[r²SCAN+SOC] Mg2Pt3Sc2 (space group R-3m), (10-11)-oriented surface, 11.6 Å thick film: work function Φ = 2.94 eV
[r2SCAN meta-GGA] Al5CrV3 (space group Imm2) (remark: doubtful): compression modulus = 105 GPa
[r2SCAN meta-GGA] Pt14VZn (space group P4/mmm), neutral platinum-site vacancy (site 1 of 5), 32-atom host supercell: mean radial displacement of the defect's first coordination shell (positive outward) = -0.042 angstrom, maximum change in position of a host atom = 0.054 angstrom
[GW (G0W0@r²SCAN)] Nb2O6Sn (space group C2/c): theoretical largest energy gap near the Fermi level = 3.226 eV, theoretical energy separation between the highest filled and lowest empty states = 3.226 eV; vs measured: optical gap 2.3 eV (powder, diffuse reflectance)
[HSE06 hybrid DFT] ZrNi3Ge2 (space group P63/mmc), (10-10) surface, 6.8 Å film: density of electronic states g(E) within roughly 0.2 eV on either side of the Fermi level = 0.460 states/eV per atom
[PBEsol+DMFT] Zr2Co2Al (space group Immm), (100) surface, 4.0 Å film: maximum long-time d-shell magnetic moment in the paramagnetic phase = 0.081 μB, largest equal-time local magnetic moment of any d shell = 1.417 μB, quasiparticle mass enhancement factor m*/mb = 1.128
[DFT (PBEsol)] In4Mg9 (space group I4/m), neutral magnesium on the indium site, 39-atom host supercell: density of electronic states g(E) within roughly 0.4 eV on either side of the Fermi level = 0.394 states/eV per atom
[r2SCAN meta-GGA] Pd2SbTe3 (space group P-3), Nb substituting for Sb, 1 in 6: substitutional energy = 1.59 eV
[HSE06 hybrid DFT] Al4Co3Pt (space group P4/mmm), rhodium on the cobalt site (site 3 of 3), site fraction 1/12: density of electronic states g(E) within roughly 0.4 eV on either side of the Fermi level = 0.243 states/eV per atom
[HSE06 hybrid DFT] AsBBaIr2 (space group I4mm), (1 0 0)-oriented surface, 9.9 Å thick film (remark: doubtful: it includes the strain energy of another functional's geometry): γ_surf = 1.30 J/m²
[HSE06 hybrid DFT] scheelite-type BiF4Li, (1 0 1)-oriented surface, 9.6 Å thick film: theoretical band gap Eg = 6.37 eV
[DFT (PBEsol)] EuGe2-type BaSi2, neutral barium on the silicon site, silicon-rich, 54 atoms/cell: formation energy = 4.09 eV
[HSE06 hybrid DFT] MgNSc2 (space group P63/mmc), (11-20)-oriented surface, 6.4 Å thick film: work function Φ = 3.14 eV
[MACE-MPA-0 (machine-learned potential)] MgNi (space group P63/mmc), neutral nickel-site vacancy, nickel-rich, 36 atoms/cell: formation energy = 1.10 eV
[PET-OMAD-S (machine-learned potential)] Bi2Sb3TeY6 (space group C2/m), neutral yttrium self-interstitial, 36-atom cell, μi = μi(pure element): formation energy = 3.84 eV
[vdW-DF-cx] RbScTe2 (space group R3m), S substituting for Te (site 2 of 2), 1 in 14 (remark: doubtful: it includes the strain energy of another functional's geometry): substitutional energy = -0.96 eV